r2SCAN gives Ti9InAl2 (P4/mmm) an a of 4.080 Å and a lattice parameter c of 12.24 Å.
PBEsol predicts that a neutral Y vacancy (next to 1 Ga, 7 In and 6 Y) in Y6In5Ga (C2/m) (36-site supercell) has a density of states N(E) averaged over approximately EF ± 0.4 eV of 0.601 states/eV per atom.
vdW-DF-C09 predicts that Zr2IrPtCu2Al2 (P-4m2) has a density of states N(E) averaged over approximately EF ± 0.4 eV of 0.496 states/eV per atom.
optPBE-vdW predicts that a neutral F interstitial in AlSeO4F (P-1) (28-atom cell) has a M_tot per cell of 1 μB and a max. atomic spin moment ms of 0.527 μB.